DFT results

The (100) facet of ThCr2Si2-type As2LaPd2 (slab thickness = 8.7 Å) was studied in WC (remark: doubtful: it includes the strain energy of another functional's geometry), where its surface energy equals 1.26 J/m2. Within PET-MAD-S 1.6 (machine-learned potential), the (001) surface of MgCuAl2 (Cmcm) (7.1 Å film) is found to have a surface energy of 1.50 J/m2. Within DFT (PBEsol), the (100) surface of CoCu4 (C2/m) (7.3 Å film) is found to have a surface energy of 2.10 J/m2. The (010) facet of polar orthorhombic HfO2 (No. 29) (slab thickness = 5.0 Å) was studied in DFT-LDA (remark: doubtful: it includes the strain energy of another functional's geometry), where its surface energy equals 2.11 J/m2. The (001) surface of Ni3Al4 (C2/m) (18.6 Å film) was studied in r2SCAN meta-GGA (remark: doubtful: it includes the strain energy of another functional's geometry), where its surface energy equals 2.33 J/m2. Within DFT-LDA, the (010) facet of GeN4SiSn (No. 11) (slab thickness = 6.2 Å) is found to have a surface energy of 2.10 J/m2. The (10-10) facet of AgGeTi (No. 189) (slab thickness = 17.5 Å) was studied in DFT (PBE), where its surface energy equals 1.26 J/m2. The (11-20) facet of CHf2N3Zr2 (No. 160) (slab thickness = 8.1 Å) was studied in r2SCAN meta-GGA (remark: doubtful: it includes the strain energy of another functional's geometry), where its surface energy equals 3.09 J/m2. The (010) facet of HfN3TiZr (No. 44) (slab thickness = 4.5 Å) was studied in DFT (PBE), where its surface energy equals 1.38 J/m2. Within DFT (PBE), the (11-20) facet of CdTe2Zn (No. 156) (slab thickness = 9.0 Å) is found to have a surface energy of 0.15 J/m2. Within DFT (PBEsol), the (101) facet of InTe (No. 140) (slab thickness = 10.8 Å) is found to have a surface energy of 0.42 J/m2. The (100) facet of Ga5P4Sb (No. 44) (slab thickness = 6.0 Å) was studied in DFT (PBEsol) (remark: doubtful: it includes the strain energy of another functional's geometry), where its surface energy equals 0.84 J/m2. Within DFT (PBEsol), the (010) surface of Ta2W3 (Fmmm) (4.6 Å film) is found to have a surface energy of 3.18 J/m2. The (0001) facet of Fe3Ni2 (No. 166) (slab thickness = 8.1 Å) was studied in DFT (PBE) (remark: doubtful: it includes the strain energy of another functional's geometry), where its surface energy equals 2.23 J/m2. The (001) facet of C3TiZr2 (No. 71) (slab thickness = 19.5 Å) was studied in DFT (PBE), where its surface energy equals 3.16 J/m2. The (010) surface of YF3 (Pnma) (3.5 Å film) was studied in DFT (PBE), where its surface energy equals 0.35 J/m2. The (110) facet of CCr2NNb2 (No. 99) (slab thickness = 6.4 Å) was studied in optB88-vdW (remark: doubtful: it includes the strain energy of another functional's geometry), where its surface energy equals 2.22 J/m2. Within DFT (PBE), the (010) facet of Ga2In2Sr (No. 44) (slab thickness = 7.3 Å) is found to have a surface energy of 0.49 J/m2. The (110) facet of fluorite-type CoSi2 (No. 225) (slab thickness = 9.4 Å) was studied in PET-MAD-S 1.6 (machine-learned potential), where its surface energy equals 1.83 J/m2. The (010) facet of HfSi2Ti (No. 26) (slab thickness = 10.2 Å) was studied in PET-OMat-S (machine-learned potential), where its surface energy equals 2.24 J/m2. The (001) surface of Ni2PdSb4 (C2/m) (15.9 Å film) was studied in DFT (PBE) (remark: doubtful: it includes the strain energy of another functional's geometry), where its surface energy equals 0.40 J/m2. Within DFT (PBEsol), the (10-10) facet of C2NZr3 (No. 182) (slab thickness = 9.7 Å) is found to have a surface energy of 2.94 J/m2. The (100) facet of Ba4Sr (No. 87) (slab thickness = 10.8 Å) was studied in r2SCAN meta-GGA (remark: doubtful: it includes the strain energy of another functional's geometry), where its surface energy equals 0.35 J/m2. The (11-20) surface of GdInN2 (R-3m) (7.0 Å film) was studied in DFT (PBE), where its surface energy equals 1.53 J/m2. Within r2SCAN meta-GGA, the (110) surface of ZrTiSi4 (F222) (8.6 Å film) is found to have a surface energy of 2.05 J/m2. Within DFT (PBEsol), the (11-20) facet of PbSSeSn (No. 160) (slab thickness = 6.3 Å) is found to have a surface energy of 0.47 J/m2. Within DFT (PBE), the (110) facet of Sb2Sn2Ti3 (No. 12) (slab thickness = 8.0 Å) (remark: doubtful: it includes the strain energy of another functional's geometry) is found to have a surface energy of 0.77 J/m2. The (0001) facet of LiZn3 (No. 194) (slab thickness = 6.6 Å) was studied in DFT (PBE), where its surface energy equals 0.77 J/m2. The (010) facet of α-GaHO2 (No. 62) (slab thickness = 6.0 Å) was studied in MACE-MPA-0 (machine-learned potential), where its surface energy equals 0.95 J/m2. The (001) facet of B1 MgO (slab thickness = 16.8 Å) was studied in DFT (PBE) (remark: doubtful: it includes the strain energy of another functional's geometry), where its surface energy equals 0.83 J/m2. Experiment gives it a surface energy of 1.2 J/m² (rock-salt, (001) face). The (11-20) facet of FePd (No. 166) (slab thickness = 5.4 Å) was studied in DFT (PBEsol) (remark: doubtful: it includes the strain energy of another functional's geometry), where its surface energy equals 2.17 J/m2. The (11-20) facet of Al2GaInP4 (No. 160) (slab thickness = 3.9 Å) was studied in DFT (PBE) (remark: doubtful: it includes the strain energy of another functional's geometry), where its surface energy equals 0.60 J/m2.